compound; symmetry; case; method; result
MgPdGa; -; (101̄0) thin film, approximately 8 Å thick, indexed in the unit cell of the ordered structure; DFT-PBEsol; density of states within about 0.2 eV of the Fermi energy 0.407 states/eV per atom
MgHg2Te3; Cc; (010) surface, 13.7 Å film; DFT-HSE06; theoretical Eg 1.51 eV
HgZn₂Se₂Te; P3m1; zinc-site aluminum (Al_Zn) (next to 4 Se), 1 of 8 replaced; DFT-HSE06; "theoretical largest energy gap near the Fermi level 0.694 eV; theoretical HOMO-LUMO gap 0.000 eV"
HgZnSeTe; Pm; -; DFT-HSE06; "theoretical largest energy gap near the Fermi level 0.691 eV; theoretical HOMO-LUMO gap 0.691 eV"